Simulation summary

| Compound | Space group | Method | Remark | Enthalpy of formation [eV atom⁻¹] |
|---|---|---|---|---|
| Hg2Pt2Ga | Immm | rSCAN | doubtful: it includes the strain energy of another functional's geometry | -0.2 |